First-principles data

A two-dimensional crystal of BiAsSe$_{2}$Te (R3m) (1 layer) was studied in DFT (LDA), where its computed smallest direct gap equals 1.139 eV.

The (010) surface of Ga$_{4}$P$_{2}$AsSb (Cm) (10.0 Å film) was studied in DFT (PBEsol), where its computed smallest direct gap equals 0.904 eV.

Within DFT (r2SCAN), a slab cut parallel to the (11$\bar{2}$0) plane of germanium(II) telluride (about 13 Å thick, with Cd for the outermost Ge) is found to have a computed smallest direct gap of 1.067 eV.

Within HSE06@PBE, the (0001) surface of alpha-quartz germanium(IV) oxide (P3$_{2}$21) (11.4 Å film) is found to have a computed smallest direct gap of 5.440 eV. As measured, bulk GeO2 (hexagonal, quartz type, P3121) has a band gap of 6.6 eV.

The (10-10) surface of Cu2GaAlO4 (P-3m1) (10.1 Å film) was studied in DFT (r2SCAN), where its computed smallest direct gap equals 1.766 eV.

Within DFT (LDA), a slab cut parallel to the (0001) plane of trisilicon tetranitride (about 7 Å thick) is found to have a computed smallest direct gap of 1.936 eV.

ordered Sc$_{0.5}$Al$_{0.5}$N (P3m1) was studied in hybrid DFT (HSE06), where its computed smallest direct gap equals 4.523 eV.

The (110) surface of ordered Mg$_{0.75}$Zn$_{0.25}$O (P4/mmm) (4.2 Å film) was studied in DFT (PBE), where its computed smallest direct gap equals 3.045 eV.